First-principles data

We ran rVV10 on Sn5Ge2Si5 (Pm) (remark: doubtful: it includes the strain energy of another functional's geometry) and found that its formation energy is 0.2 eV/atom. We ran GGA-PBEsol on CrCo5 (Cm) (remark: doubtful) and found that its formation energy is 0.0 eV/atom.